Simulation summary

According to optB88-vdW, the Cu_Mg defect in Mg₄Rh₇As₆ [Im3̄m, No. 229] (on 1 of 8 sublattice sites) has a density of states within about 0.4 eV of the Fermi level of 0.361 states/eV per atom.
At the vdW-DF-cx level, the V_Ti× defect in TiSi [Cmmm, No. 65] (periodic cell with 32 atoms) shows a density of states within about 0.4 eV of the Fermi level of 0.644 states/eV per atom.
At the DFT (r2SCAN) level, the v_N× defect (site 4 of 6) in Hf₃Zr₂VN₆ [P4mm, No. 99] (periodic cell with 48 atoms) (remark: not the ground state) shows a density of states within about 0.4 eV of the Fermi level of 0.344 states/eV per atom, a spin polarisation near the Fermi level of 16.70 % and a largest spin moment on one atom of 1.951 μB.
At the r2SCAN+rVV10 level, the Sn_Ti defect (site 1 of 2) in ZrTi₂NbN₄ [P4mm, No. 99] (on 1 of 8 sublattice sites) shows a density of states within about 0.4 eV of the Fermi level of 0.413 states/eV per atom.
At the DFT-PBEsol level, a neutral C vacancy in Sn3Ge4C [P3m1] (32-atom cell) shows a density of states within about 0.4 eV of the Fermi level of 0.271 states/eV per atom.
At the r2SCAN+D3(BJ) level, F substituting for S (next to 3 Ta) in HfTaS2Te2 [P3m1] (1 in 8) (remark: doubtful: a reported test of magnetic order or of stability may not show what is said of it) shows a density of states within about 0.4 eV of the Fermi level of 0.363 states/eV per atom.
According to DFT (r2SCAN), the Si_Ge defect in La₄Ge₃ [I4̄3d, No. 220] (on 1 of 12 sublattice sites) has a density of states within about 0.4 eV of the Fermi level of 0.398 states/eV per atom.
According to N12-SX, the V_In× defect in MgInAl [I4mm, No. 107] (periodic cell with 27 atoms) has a density of states within about 0.4 eV of the Fermi level of 0.368 states/eV per atom.
According to DFT-PBEsol, the Fe_Ti× defect in TiFeCoSn [F4̄3m, No. 216] (periodic cell with 32 atoms) has a density of states within about 0.4 eV of the Fermi level of 0.645 states/eV per atom, a spin polarisation near the Fermi level of 34.23 %, a net spin moment of the cell of 12.11 μB and a largest spin moment on one atom of 2.814 μB.
At the r2SCAN+SOC level, Sc substituting for Ti in Ti2FePt [P4/mmm] (1 in 16) shows a density of states within about 0.4 eV of the Fermi level of 0.812 states/eV per atom.
According to BEEF-vdW, the Mo_Zr defect in Sc₃ZrSn₂N₂ [P3m1, No. 156] (on 1 of 4 sublattice sites) has a density of states within about 0.4 eV of the Fermi level of 0.413 states/eV per atom.
At the hybrid DFT (HSE06) level, Si substituting for Al in Zr5AlSn3 [P63/mcm] (1 in 4) shows a density of states within about 0.4 eV of the Fermi level of 0.506 states/eV per atom.
According to DFT (r2SCAN), a neutral Rh vacancy (next to 2 In and 10 Rh) in Rh7In [Fm-3m] (32-atom cell) has a density of states within about 0.4 eV of the Fermi level of 1.070 states/eV per atom.
According to r2SCAN+rVV10, CaNiIn₄ [Cmcm, No. 63] has a density of states within about 0.4 eV of the Fermi level of 0.361 states/eV per atom.
At the HSE12s level, Li substituting for Cu (site 5 of 5) in NiCu8Al3 [C2] (1 in 32) shows a density of states within about 0.4 eV of the Fermi level of 0.259 states/eV per atom.
At the DFT-PBEsol level, ordered Ba₀.₅Ca₀.₅Au₅ [Pmmm, No. 47] shows a density of states within about 0.4 eV of the Fermi level of 0.359 states/eV per atom.
At the r2SCAN+rVV10 level, a vanadium-on-W substitution in ordered W₀.₅Mo₀.₅Ni [P4/mmm, No. 123] (on 1 of 8 sublattice sites) shows a density of states within about 0.4 eV of the Fermi level of 0.907 states/eV per atom.
At the PBEsol+D3(BJ) level, the Bᵢ× defect in Au₃Cu₁₃ [Amm2, No. 38] (periodic cell with 32 atoms) shows a density of states within about 0.4 eV of the Fermi level of 0.298 states/eV per atom.
At the DFT (r2SCAN) level, La₂Pd₃InGa₄ [C222, No. 21] shows a density of states within about 0.4 eV of the Fermi level of 0.535 states/eV per atom.
At the r2SCAN+SOC level, the Mo_Ta× defect (next to 2 Mo, 2 Ta and 4 W) in Ta₃W₃Mo₂ [Amm2, No. 38] (periodic cell with 32 atoms) shows a density of states within about 0.4 eV of the Fermi level of 0.512 states/eV per atom.
According to DFT (LDA), ScTi₂VO₆ [R3, No. 146] has a density of states within about 0.4 eV of the Fermi level of 0.474 states/eV per atom, a spin polarisation near the Fermi level of -11.44 % and a largest spin moment on one atom of 1.901 μB.
At the HSEsol level, the N_Ru× defect (next to 2 C and 1 N) in Mo₂Ru₂CN [Pm, No. 6] (periodic cell with 36 atoms) shows a density of states within about 0.4 eV of the Fermi level of 0.407 states/eV per atom.
At the HSE12 level, V₄W₅ [I4/mmm, No. 139] shows a density of states within about 0.4 eV of the Fermi level of 0.586 states/eV per atom.
At the N12 level, the V_Ir× defect (12-fold site) in Sc₂Ir₅P₂ [P4/mmm, No. 123] (periodic cell with 36 atoms) shows a density of states within about 0.4 eV of the Fermi level of 0.430 states/eV per atom.
At the DFT-PBEsol level, S substituting for Se (next to 3 Li, 2 Mn and 1 Sc) in Li2ScMnSe4 [P2/m] (1 in 16) shows a density of states within about 0.4 eV of the Fermi level of 0.234 states/eV per atom, a spin polarisation near the Fermi level of 75.27 %, a net spin moment of the cell of 16 μB and a largest spin moment on one atom of 3.791 μB.
According to hybrid DFT (HSE06), Ga substituting for As in Ni2As [Fm-3m] (12.5% Ga) has a density of states within about 0.4 eV of the Fermi level of 0.606 states/eV per atom.
At the DFT (r2SCAN) level, V₈Rh [I4/mmm, No. 139] shows a density of states within about 0.4 eV of the Fermi level of 1.118 states/eV per atom.
At the SOGGA11 level, the Laᵢ× defect in La₂ZnO₂ [I4/mmm, No. 139] (periodic cell with 25 atoms) shows a density of states within about 0.4 eV of the Fermi level of 0.548 states/eV per atom.
At the AM05 level, a neutral C interstitial in YRu2GeC [Cmcm] (30-atom cell) shows a density of states within about 0.4 eV of the Fermi level of 0.499 states/eV per atom.
At the vdW-DF3-opt1 level, Rh₃NiZn₄ [P4/mmm, No. 123] shows a density of states within about 0.4 eV of the Fermi level of 0.672 states/eV per atom.
At the TM level, the Fe_Rh× defect in Fe₂RhAu [P4/mmm, No. 123] (periodic cell with 32 atoms) shows a density of states within about 0.4 eV of the Fermi level of 0.773 states/eV per atom, a spin polarisation near the Fermi level of -42.85 %, a net spin moment of the cell of 55.39 μB and a largest spin moment on one atom of 2.936 μB.
According to DFT (r2SCAN), Mg3Pd4Al [I4/mmm] has a density of states within about 0.4 eV of the Fermi level of 0.369 states/eV per atom.